DFT results

a-InGaO (In:Ga = 1:2), O atom (bonded to 3 Ga; 2.57 Å from the defect) at an O vacancy (charge +2; the missing O was bonded to 2 Ga; nearest metals Ga at 1.9 Å, Ga at 2.7 Å, Ga at 2.8 Å, In at 2.8 Å and Ga at 3.1 Å); HSE06 on r2SCAN geometries (remark: such values missed their lab check; a learned potential made the glass); ¹⁷O QCC (C_Q) 6.83 MHz
a-GaZnO (Ga:Zn = 2:1), O atom (bonded to 3 Ga at 1.86 to 1.95 Å), defect-free, quenched sample 8; HSE06 on r2SCAN geometries (remark: such values missed their lab check; a learned potential made the glass); ¹⁷O QCC (C_Q) 7.16 MHz
InGaZnO4 in the amorphous phase, O atom (bonded to 1 In, 1 Ga and 2 Zn; 2.78 Å from the defect) at an O vacancy with one H 2.7 Å away (charge -1; as H on metal; the missing O was bonded to 1 In and 3 Zn; the metals nearest to the vacant site are In at 1.4 Å, Zn at 2.2 Å, Zn at 2.4 Å, Zn at 3.0 Å and In at 3.2 Å); r2SCAN meta-GGA (remark: such values missed their lab check; a learned potential made the glass; metals trap two of the electrons, and in HSE06 such forms are almost never as stable as charge +1; includes a lasting rearrangement of the glass); ¹⁷O QCC (C_Q) 3.69 MHz; asymmetry parameter of the nuclear quadrupole interaction 0.60
a-InGaO (In:Ga = 1:1), O atom (bonded to 2 In and 1 Ga; 3.65 Å from the defect) at interstitial H (charge +1; as a hydroxyl; nearest metals Ga at 2.3 Å, Ga at 2.4 Å, Ga at 2.7 Å, Ga at 2.8 Å and In at 2.9 Å); r2SCAN meta-GGA (remark: such values missed their lab check; a learned potential made the glass); ¹⁷O QCC (C_Q) 3.85 MHz; asymmetry parameter of the nuclear quadrupole interaction 0.47
In2O3 in the amorphous phase, O atom (neighbours In at 2.06 Å (which has 5 O), In at 2.17 Å (6 O), In at 2.20 Å (4 O); 2.69 Å from the defect) at an O vacancy with one H 2.8 Å away (charge -1; as H on metal; the missing O was bonded to 4 In; the metals nearest to the vacant site are In at 1.8 Å, In at 2.1 Å, In at 2.1 Å, In at 2.6 Å and In at 3.7 Å); HSE06 on r2SCAN geometries (remark: such values missed their lab check; a learned potential made the glass; it may ionize in a larger cell; metals trap two of the electrons, and in HSE06 such forms are almost never as stable as charge +1); ¹⁷O QCC (C_Q) 3.85 MHz; asymmetry parameter of the nuclear quadrupole interaction 0.04
amorphous oxide with a metal composition of In:Ga:Zn = 2:3:1, O atom (bonded to 3 In and 1 Zn at 2.13 to 2.23 Å), defect-free, quenched sample 5; HSE06 on r2SCAN geometries (remark: such values missed their lab check; a learned potential made the glass); ¹⁷O QCC (C_Q) 2.85 MHz
a-InGaO (In:Ga = 2:1), O atom (neighbours Ga at 1.99 Å (which has 5 O), In at 2.15 Å (5 O), In at 2.22 Å (6 O), In at 2.23 Å (5 O); 2.49 Å from the defect) at an O vacancy holding one H (charge +1; as H on metal; the missing O was bonded to 4 In; nearest metals In at 2.0 Å, In at 2.2 Å, In at 2.3 Å, In at 2.6 Å and In at 3.6 Å); HSE06 on r2SCAN geometries (remark: such values missed their lab check; a learned potential made the glass); ¹⁷O QCC (C_Q) 2.55 MHz; asymmetry parameter of the nuclear quadrupole interaction 0.60
amorphous oxide with a metal composition of In:Ga:Zn = 2:1:2, O atom (bonded to 1 In, 1 Ga and 2 Zn at 1.80 to 2.23 Å), defect-free, quenched sample 6; r2SCAN meta-GGA (remark: such values missed their lab check; a learned potential made the glass); ¹⁷O QCC (C_Q) -2.64 MHz; asymmetry parameter of the nuclear quadrupole interaction 0.86